Calculated properties

With r²SCAN+rVV10, we obtain for Al in place of Hf at the head-to-tail 90° domain wall on (011) in polar orthorhombic (Pca21) HfO2 (a twin that exchanges b and c, by the operation (a,c,b), charge -1, defect at (0, 0, 0) of the non-polar parent's cell, one defect per 74 Å² of wall, wall moving with oxygen staying in its cation tetrahedron) (remark: not checked against measurements) a pristine-wall migration barrier for the same area of wall of 0.069 eV.